Calculated properties

| crystal | symmetry | system | method | remark | result |
|---|---|---|---|---|---|
| GaPt$_{2}$Zr$_{2}$ | No. 15 | (010)-oriented surface, 8.4 Å film | HSE12 | - | DOS near E$_{F}$ (about ±0.2 eV) 0.528 states/eV per atom |
| Au2Ag8Zn | C2/m | (001) surface, 12.3 Å film | r2SCAN | - | DOS near E$_{F}$ (about ±0.2 eV) 0.267 states/eV per atom |
| WK$_{3}$S$_{4}$ | No. 217 | (001)-oriented surface, 19.0 Å film | HSE06 | doubtful | DOS near E$_{F}$ (about ±0.2 eV) 0.598 states/eV per atom |
| Ba3MgLa3Se8 | R-3m | neutral Se vacancy (6-fold site), 30-atom cell | HSE06 | - | DOS near E$_{F}$ (about ±0.4 eV) 0.267 states/eV per atom |
| Ca4SbTe2Br | Cccm | - | PET-MAD-S 1.6+D3(BJ) (machine-learned potential) | - | θ$_{D}$ from elastic constants 264.5 K |
| Mg$_{2}$Ca$_{2}$SiGe | No. 74 | - | r2SCAN | doubtful: the gap is so narrow that the bands may be inverted | electron band mass 0.26 m_0 |
| Mo$_{3}$W$_{5}$ | No. 155 | (10$\bar{1}$0)-oriented surface, 6.1 Å film | HSE06 | - | work function φ 4.5 eV |
| Ti$_{2}$FeO$_{5}$ | No. 63 | neutral O$_{i}$ center, 48-atom cell | r2SCAN | - | maximum host-atom displacement Δr$_{max}$ 0.919 Å |
| Sn$_{2}$V$_{4}$Nb$_{3}$ | No. 164 | - | SG4 | - | DOS near E$_{F}$ (about ±0.2 eV) 1.140 states/eV per atom |
| PtCs$_{2}$Cl$_{2}$Br$_{2}$ | No. 25 | - | HSEsol | - | calculated maximum gap around the Fermi energy 3.374 eV; calculated E$_{LUMO}$ − E$_{HOMO}$ 3.374 eV |
| Sn$_{2}$Cu$_{4}$Hf$_{4}$Si$_{2}$As$_{3}$P | No. 42 | - | SevenNet-0 (machine-learned potential) | - | formation energy -0.5 eV/atom |
| Cu2GaAsSe4 | I-42m | (100) surface, 14.2 Å film | r2SCAN | - | IP 4.7 eV |
| Co$_{2}$CaB$_{2}$N | No. 139 | (100)-oriented surface, 3.4 Å film | PBEsol+DMFT | - | calculated E$_{g}$ 0.0 eV |
| Ti2In2N | R-3m | neutral O interstitial, 35-atom cell | r2SCAN | - | DOS near E$_{F}$ (about ±0.4 eV) 0.486 states/eV per atom |
| Ag$_{5}$La$_{4}$Sr | No. 123 | (110)-oriented surface, 10.7 Å film | HISS | - | calculated E$_{g}$ 0.0 eV |
| Sc$_{6}$GeSe$_{2}$S$_{3}$ | No. 12 | (010)-oriented surface, 11.2 Å film | PBEsol | - | specific surface energy 1.0 J m⁻² |